Computed values

hexagonal Sc3Pd2AlGa3 intermetallic in P-6, hexagonal by MS-PBEl (remark: doubtful: it includes the strain energy of another functional's geometry) -> mixing energy relative to Sc3Pd2Ga4 and Sc3Pd2Al4 in the P-6 structure 40.98 meV/atom
monoclinic Sc3Pd2Al2Ga2 intermetallic in Pm, monoclinic by TPSS (remark: doubtful: it includes the strain energy of another functional's geometry) -> mixing energy relative to Sc3Pd2Ga4 and Sc3Pd2Al4 in the P-6 structure -22.41 meV/atom
Sc3Pd2Al3Ga in P-6 by r²SCAN (remark: doubtful: the cell and its end members may not have kept one structure) -> mixing energy relative to Sc3Pd2Ga4 and Sc3Pd2Al4 in the P-6 structure -50.96 meV/atom